Simulation summary

According to ωB97M-V/SMD//B3LYP-D4 with no outer waters, aqueous [Ce(C2O4)(OH)(H2O)4] (distorted capped trigonal prismatic, doublet, ligand bound by 2 carboxyl O; ligand, in any protonation state: oxalate) (remark: a structure keeps a stray imaginary mode) has a minimum Wiberg bond order between Ce and a carboxyl O of the ligand of 0.40, a Ce–O(ligand carboxyl) Wiberg bond order (max.) of 0.42, a Wiberg index W_Ce–OH of 0.86, a minimum Ce–water Wiberg bond order of 0.25 and a greatest Ce–Ow Wiberg index among the water ligands of 0.27. At the ωB97M-V/SMD//B3LYP-D4 with no outer waters level, aqueous [Ce(C2O4)(H2O)6]⁺ (dodecahedral, doublet, ligand bound by 2 carboxyl O; ligand, in any protonation state: oxalate) shows a minimum Wiberg bond order between Ce and a carboxyl O of the ligand of 0.42, a Ce–O(ligand carboxyl) Wiberg bond order (max.) of 0.46, a minimum Ce–water Wiberg bond order of 0.28 and a greatest Ce–Ow Wiberg index among the water ligands of 0.30.